## orthorhombic ZnCd₂S₃ (space group Imm2)
derived from HSE06 and from an estimate of the branch point (r2SCAN) results
shifted branch-point energy relative to the valence band maximum: 1.778 eV